First-principles data

Compound  Symmetry  System  Method  Remark  Result
gaseous GeH3(SiMe3)  -  name: (trimethylsilyl)germane  ωB97X-D3(BJ)  -  Hirshfeld charge of the germanium atom 0.14 e; Hirshfeld charge per terminal H on the central Ge atom -0.07 e; Hirshfeld charge on the trimethylsilyl ligand 0.07 e
reaction of surface-bound Mo(NH<sub>2</sub>)F<sub>5</sub> with one hydrogen adatom that leaves Mo(NH<sub>2</sub>)F<sub>4</sub> and HF adsorbed on the Mo/N-terminated (001) face of beta-phase Mo<sub>2</sub>N  -  -  rev-vdW-DF2  this method puts whole depositions too far uphill  ΔE of reaction with adsorbates at infinite separation -0.81 eV
TiN  Fm-3m  interstitial Cl, Cl takes a site of N and pushes that atom out, under 1 bar of Cl2, if no compound forms  PBEsol on rescaled r2SCAN geometries  not checked against measurements; the small cell strains the interstitial, raising its energy  common logarithm of the equilibrium Cl-to-host atom ratio in solid solution at 100 °C -115.3; common logarithm of the equilibrium Cl-to-host atom ratio in solid solution at 400 °C -65.8; common logarithm of the equilibrium Cl-to-host atom ratio in solid solution at 800 °C -42.7
transition state for the gas-phase silylation reaction IrCl(CO)<sub>3</sub> + SiH<sub>4</sub> → Ir(SiH<sub>3</sub>)(CO)<sub>3</sub> + HCl  -  elementary reaction 2 of 2 in the spin-singlet route  ωB97X-D3(BJ)  -  abs(ν<sub>imag</sub>) 542 cm^-1; iridium–hydrogen interatomic distance for the additional bond joining the reactants 1.83 angstrom; Ir-H Mayer bond order (extra bond between the reactants) 0.29; q<sub>Hirshfeld</sub> (first reactant fragment) -0.02 e
gas-phase elimination of the OCH<sub>2</sub>CF<sub>3</sub>⁻ anion from ZnCl(OCH<sub>2</sub>CF<sub>3</sub>)⁻ to leave ZnCl  -  -  ωB97M-V//ωB97X-D3(BJ)  not checked against measurements  dissociation energy (T = 0 K) 2.37 eV
V_O near the a-Al<sub>2</sub>O<sub>3</sub>/a-In<sub>3</sub>GaZn<sub>2</sub>O<sub>8</sub> interface  -  at a depth of 1.1 Å in amorphous In<sub>3</sub>GaZn<sub>2</sub>O<sub>8</sub> from interface 1, with 1 Ga, 1 In and 1 Zn nearest neighbors  HSE06  one site in one model  total spin magnetic moment (q = 0) 0.00 μB; closest Ga···In approach across the vacancy at charge state 0 2.71 angstrom
4H-SiC  -  defect pair of a missing silicon atom and hydrogen at an interstitial site, 4H polytype, charge -2, spin 1/2, on the quasi-cubic site of Si, about C1 symmetry, nucleus: Si with 4 C at 1.83 to 1.90 Å, 1.83 Å from the atom with the most spin, the higher in isotropic coupling's size of 2 such  r2SCAN on HSE06 geometries  -  spin density integrated over the atom's Voronoi cell 0.001 electrons
wurtzite AlN  P63mc  interstitial N next to interstitial N, in its lowest form at each charge  HSE06  not checked against measurements  formation enthalpy change ΔH<sub>f</sub> of the defect (q = +1, E<sub>F</sub> = E<sub>VBM</sub>) at -1.5% hydrostatic volumetric strain 370 meV; formation enthalpy change ΔH<sub>f</sub> of the defect (q = +1, E<sub>F</sub> = E<sub>VBM</sub>) at +1.5% hydrostatic volumetric strain -357 meV; strain-induced shift in formation energy under -2% in-plane biaxial strain on (001), q = +1, E<sub>F</sub> = E<sub>VBM</sub> 943 meV; strain-induced shift in formation energy under +2% in-plane biaxial strain on (001), q = +1, E<sub>F</sub> = E<sub>VBM</sub> -884 meV; change in defect formation energy at -1% strain under uniaxial stress along [100] for charge state +1, most favorable orientation, Fermi level at the VBM 7 meV; change in defect formation energy at +1% strain under uniaxial stress along [100] for charge state +1, most favorable orientation, Fermi level at the VBM -240 meV
gaseous CoEt(CO)3  -  name: tricarbonyl(ethyl)cobalt  r2SCAN-D4//ωB97X-D3(BJ)  not checked against measurements; the double hybrid and the other functionals disagree  vertical ionisation energy (VIE) 7.99 eV; adiabatic ionisation energy 7.54 eV; EA (adiabatic, to the rearranged anion) 1.50 eV
a-In-Ga-O (cation ratio In:Ga = 1:2)  -  O atom (bonded to 1 In and 2 Ga at 1.90 to 2.15 Å), quenched sample no. 2, free of defects  HSE06 on r2SCAN geometries  such values missed their lab check; a learned potential made the glass  ¹⁷O quadrupolar coupling constant C_Q 3.37 MHz
tetragonal HfO<sub>2</sub>  -  substitutional arsenic on the oxygen site  r2SCAN  -  net atomic charge of As from Bader analysis, defect charge state +7 2.88 e; net atomic charge of As from Bader analysis, defect charge state +5 1.70 e; net atomic charge of As from Bader analysis, defect charge state +1 -0.37 e; net atomic charge of As from Bader analysis, defect charge state -1 -1.37 e
gaseous Ir(thd)  -  name: (2,2,6,6-tetramethyl-3,5-heptanedionato)iridium  B2GP-PLYP-D3(BJ)//ωB97X-D3(BJ)  not checked against measurements; spin-contaminated  VEA 0.10 eV
gas-phase negative ion formation via e⁻ + RhF(NH<sub>2</sub>) → Rh(NH<sub>2</sub>)⁻ + F  -  -  PBE0-D3(BJ)//ωB97X-D3(BJ)  not checked against measurements; a ground state's spin is unsure  0 K thermochemical limit for the reaction 3.47 eV
NiSi  Pnma, no. 62  MnP-type phase, lattice parameters b < a < c, shear deformation in the (100)[010] system with relaxation of the other stresses  r2SCAN  -  Ni-Si bond length (most elongated bond of this type) under a shear strain of 0% 2.389 angstrom; Ni-Si bond length (most elongated bond of this type) under a shear strain of 1.4% 2.407 angstrom; Ni-Si bond length (most elongated bond of this type) under a shear strain of 3.5% 2.437 angstrom; Ni-Si bond length (most elongated bond of this type) under a shear strain of 7% 2.494 angstrom; Ni-Si bond length (most elongated bond of this type) under a shear strain of 10.5% 2.565 angstrom; Ni-Si bond length (most elongated bond of this type) under a shear strain of 10.9% 2.575 angstrom
α-cristobalite SiO2(101) with 4.9 single silanols per nm²  -  band of the Si-O stretch of OH bonded to Si (mixed with the bend of OH bonded to Si; motion of the slab's own bonds; 3 modes per cell) at the reacting site before the step O-H* + Mo(NtBu)2(NMe2)2 → O-Mo(NtBu)2(NMe2)* + HNMe2, 1.6 nm² cell  PBEsol  not checked against measurements; rough, from few k-points  per-cell infrared absorption intensity summed over x and y in the surface plane 480 km/mol
180°-twisted HfS<sub>2</sub> bilayer with AbC AcB stacking  -  anion sites in capitals, lowest plane first, at a biaxial strain of -4%  HSE06 on r2SCAN+rVV10 geometries  not checked against measurements  valence band maximum at the Γ point with respect to the top-surface vacuum level -6.561 eV; layer-projected weight of the valence band maximum (VBM) on layer 1 from the bottom 78 %; layer-projected weight of the valence band maximum (VBM) on layer 2 from the bottom 22 %; M-point conduction-band minimum (CBM) measured from the upper-surface vacuum level -5.156 eV; layer-projected weight of the conduction band minimum (CBM) on layer 1 from the bottom 1 %; layer-projected weight of the conduction band minimum (CBM) on layer 2 from the bottom 99 %
W/a-Al<sub>2</sub>O<sub>3</sub>/W junction with (110)-oriented electrodes  -  O atom (bonded to 1 Al at 1.83 Å and 2 W at 2.02 to 2.08 Å; 1.5 Å into the amorphous Al2O3 from the electrode's outer plane) in a stack  r2SCAN ΔSCF  atoms' shifts narrowly missed their lab check; one small model of the interface; the stack has a lower, rebuilt form; the oxide's binding energies are probably too high  E<sub>B</sub>(O 1s) relative to E<sub>F</sub>, calibrated to one measured peak 530.62 eV
cyclo[C(CH3)CH2CH2CHCH] adsorbed on Sc/Si-terminated ScSi(010) (axes c < a < b)  -  -  r2SCAN+rVV10//rev-vdW-DF2  the same calculation in rev-vdW-DF2 missed its lab check; the program warned about an electronic state  ΔE<sub>form</sub> (ref. CH<sub>4</sub>(g) and H<sub>2</sub>(g)) 5.23 eV
single tungsten adatom on the (0001) surface of ruthenium with quarter-monolayer carbon coverage  -  -  r2SCAN+rVV10  this method missed its lab check on metal adatoms; the adatom is metastable, as it's lower once it enters or rearranges the surface; the added element's arrangement is assumed  E<sub>ad</sub>, free-atom reference (negative for exothermic adsorption) -6.899 eV
aqueous conversion of [NbO(H3SiO4)(OH)2(H2O)2] (distorted octahedral, singlet, ligand bound by 1 O, protonated at O ×3) to [NbO(H3SiO4)(OH)2(H2O)] (trigonal bipyramidal, singlet, ligand bound by 1 O, protonated at O ×3)  -  balanced by liquid water; ligand, in any protonation state: silicate  r2SCAN-D4/SMD//B3LYP-D4 with no outer waters  not checked against measurements  standard free energy change ΔG° at 25 °C 8.4 kJ/mol
clean Cu<sub>2</sub>O(111) with adsorbed F<sub>2</sub>  -  coverage 0.81 per nm², reacted: split into 2 × F (on Cu), 1 F-F bond opened  rev-vdW-DF2//r2SCAN+rVV10  not checked against measurements; its spin isn't that in which it was relaxed; the gap nearly closes, so it's sensitive to the cell and method; distant slab atoms move, so it may depend on the cell's size; the surface is metastable, as it has a lower form  reactive adsorption energy relative to the gas-phase molecule (negative = exothermic) -5.79 eV
regular O atom near the a-Al<sub>2</sub>O<sub>3</sub>/a-InGaZn<sub>4</sub>O<sub>7</sub> interface  -  2.2 Å into the amorphous InGaZn4O7 from interface 1, total charge +1, reaction: O-H → H on another O, sought towards the channel's middle  r2SCAN + harmonic transition-state theory  one path at one site in one model; only H's modes are counted; no tunnelling; not checked against measurements  hydrogen-to-deuterium isotope effect on the backward reaction rate at 125 °C 3.9; hydrogen-to-deuterium isotope effect on the backward reaction rate at 400 °C 2.4
the gas-phase dissociation NiCp(allyl) → NiCp + allyl  -  -  r2SCAN-D4//ωB97X-D3(BJ)  not checked against measurements  energy required to break the bond at T = 0 K 3.50 eV
RuAl  Pm-3m, no. 221  free-standing (110) nanofilm (thickness 0.21 nm), 1 ML thick  PBEsol on rescaled r2SCAN geometries  not checked against measurements  energy per atom relative to the bulk crystal at 0 K 2.008 eV/atom; energy relative to bulk, normalised to the nominal surface area (T = 0 K) 2.57 J/m2
Al(acac)(CH3)2 adsorbed on Al-terminated θ-CuAl2(001)  -  acac: acetylacetonate  r2SCAN+rVV10//rev-vdW-DF2  the same calculation in rev-vdW-DF2 missed its lab check  adsorption energy E<sub>ads</sub> (negative = bound) -1.99 eV; formation energy ΔE<sub>f</sub> with respect to solid aluminum and gaseous CH<sub>4</sub>, H<sub>2</sub>O and H<sub>2</sub> 3.38 eV
ZnMe2 adsorbed on bare W(110)  -  intact molecule, surface coverage 0.88 nm^-2  vdW-DF2  at best metastable, as a reacted form is lower in r2SCAN+rVV10  closest bonding distance of adsorbate Zn to surface W 2.71 angstrom
Hf(NMe2)4 adsorbed on bare hexagonal La2O3(0001)  -  intact molecule, surface coverage 0.83 nm^-2  r2SCAN+rVV10  not checked against measurements  adsorption energy (negative if bound) -2.66 eV
amorphous Ta<sub>2</sub>O<sub>5</sub> with 4.7×10¹⁴ OH/cm²  -  reaction O-H* + Ru(C6H6)(chd) → O-Ru(C6H6)(chd·H)* (Ru(C6H6)(chd) = (benzene)(1,3-cyclohexadiene)ruthenium), A = 1.27 nm² per cell  HSE06-D3(BJ)//r2SCAN+rVV10  r2SCAN+rVV10 missed its lab check on barriers; a lower path may exist; one patch of a glass that a learned potential made; the slab has a lower form  energy barrier with respect to the adsorbed state 0.72 eV; energy of the transition state with respect to the separated reactants -0.77 eV
a-InGaZnO<sub>4</sub> (cooling rate 270 K/ps)  -  Zn atom (bonded to 3 O; 2.86 Å from the defect) at interstitial H (charge -1; as H on metal; nearest metals In at 1.9 Å, In at 1.9 Å, Zn at 2.9 Å, Ga at 3.1 Å and Zn at 3.7 Å)  r2SCAN  such values missed their lab check; a learned potential made the glass; usually not the lowest form at this charge  ⁶⁷Zn NQCC (C_Q) 47.5 MHz; quadrupolar asymmetry parameter η<sub>Q</sub> 0.68
γ-InSe  R3m, no. 160  aluminum at an interstitial site  DD-RSH-CAM  a lower state may be missing; a further charge may be stable; this method missed its lab check  lowest thermodynamically stable charge state 0.00 e
MgO  Fm-3m, no. 225  phosphorus at an interstitial site  DD-RSH-CAM  the guest may have taken a host atom's site; this charge state isn't settled  shortest P–Mg bond length, q = -3 2.28 angstrom
Cu  Fm-3m  cleavage through a sheet of Re on Cu sites in the (111) plane, 4.52 Re per nm² or 1 per 4 primitive cells of the plane, neutral cell, cut between atomic planes 2.06 Å apart  PBEsol on rescaled r2SCAN geometries  the same calculation in r2SCAN missed its lab check; may be of another magnetic state  E<sub>seg</sub> per Re atom (bulk → relaxed cleavage surface, negative values weaken cohesion) 0.53 eV; relative change in relaxed W<sub>sep</sub> vs. the pure crystal 11.7 %